Computed values

DFT (r2SCAN) gives N on Si's site next to interstitial C in diamond cubic Si in Fd-3m (net spin 1 μB at charge 0 and 0 μB at charge -1) (remark: such values missed their lab check) an E(q = 0, R$_{eq}$ of q = -1) − E(q = 0, R$_{eq}$ of q = 0) of 0.15 eV, a Huang–Rhys factor S for relaxation in charge state 0 from the geometry of charge state -1 of 5.0, an effective phonon energy ħΩ in charge state 0, along the 0/-1 configuration coordinate of 29 meV, an E(q = -1, R$_{eq}$ of q = 0) − E(q = -1, R$_{eq}$ of q = -1) of 0.12 eV, a Huang–Rhys factor S for relaxation in charge state -1 from the geometry of charge state 0 of 4.1 and an effective phonon energy ħΩ in charge state -1, along the 0/-1 configuration coordinate of 30 meV.
r2SCAN molecular dynamics predicts that the recoil ejection of HfF4 from the surface of rearranged form of fluorinated monoclinic HfO2(-111), with F, then modified (O replaced by 2 F: 4.6 per nm²) (kick along the outward normal to the group HfF4 as a whole with ligands that it shared with its neighbours, which has 2 Hf-F and 2 F-Hf bonds to the surface and whose Hf lies 1.26 Å below the highest atom, 1.31 nm² cell at 0 K, one trajectory after a recoil of 4.253 eV) (remark: may be off, as the trajectory didn't conserve energy well) has a potential energy change at 32.04 fs of 1.04 eV, a potential energy change at 71.04 fs of 2.14 eV, a potential energy change at 119.04 fs of 2.62 eV, a potential energy change at 185.04 fs of 2.96 eV, a potential energy change at 263.04 fs of 3.25 eV and a potential energy change at 359.03 fs of 3.28 eV.
r2SCAN+rVV10 predicts that Sc on As's site in As2Se3 in C2/m (on the 4i site with 6 Se neighbours at a mean 2.68 Å) has a nearest-neighbour Sc–Se distance, charge state 0 of 2.68 Å and a Sc dopant offset from the lattice site at q = 0 of 0.13 Å.
B3LYP-D4/C-PCM with 12 explicit outer waters gives aqueous [Zr(C5H8NO4)(OH)3(H2O)] (octahedral, singlet, ligand bound by 2 carboxyl O, protonated at amine N; ligand, in any protonation state: L-glutamate) an average Zr–O bond distance for coordinated carboxy groups of 2.203 Å, a ⟨r(Zr–O$_{OH}$)⟩ of 2.028 Å, a ⟨r(Zr–OH2)⟩ of 2.265 Å, a number of hydrogen bonds donated to outer-sphere water molecules of 6 and a count of accepted hydrogen bonds from outer-sphere water of 6.
r2SCAN-D4/SMD//B3LYP-D4 gives the wet-etch step in which HCl in water breaks the Zr-O bond of the ZrO$_2$ cluster model ZrF$_3$-OZr(OH)$_3$ (with 3 extra waters treated explicitly, 1 mol L⁻¹ preassembled etchant, metal first coordinates the incoming group) (remark: this method missed its lab check; includes the metal's uptake of water; the metal may hold too few waters; forms with a further bridge, which can be much lower, were left out) a Gibbs free energy of the reactant complex relative to the separated reactants at 25 °C of -102.1 kJ mol⁻¹.
r2SCAN ΔSCF on HSE06 geometries predicts that a Si atom (bonded to 3 O at 1.63 to 1.65 Å and 1 Si at 2.43 Å; 1.4 Å from the defect's centre; 4.5 Å into the amorphous SiO2 from the interface) at an O vacancy (charge 0; 5.2 Å into the amorphous SiO2 from the interface) in a stack of SiO$_2$/Si$_3$N$_4$ interface (remark: atoms' shifts narrowly missed their lab check; one small model of the interface; the frozen core made Si's shifts 12% too large in test molecules) has a Si 2p core-level shift relative to the same atom in the defect-free structure of -0.66 eV.
DFT-PBEsol predicts that an NbOI2-type monolayer of NbOI2 (at +4% strain along the metal-oxygen chain axis with the other axis held, uniform polarization reversal at fixed lattice) (remark: not checked against measurements) has an E$_b$ for polarization reversal of 111.85 meV per 8-atom cell.
DFT (r2SCAN) gives the (0001) surface of VSi$_2$ in P6$_2$22, no. 180 (C40 structure, V atom 0.08 Å beneath the top atom of a 19.0 Å slab, relaxed with 1×1 periodicity, cut through a 2.11 Å interplanar gap, V and Si exposed on each face) (remark: r2SCAN probably overstates the clean faces' magnetism) an outward displacement from the ideal bulk position of -0.03 Å, an in-plane displacement from the bulk position of 0.00 Å, a net Bader charge of 0.85 e, a nearest V–Si separation of 2.457 Å and an on-site magnetic moment m of 1.21 μB.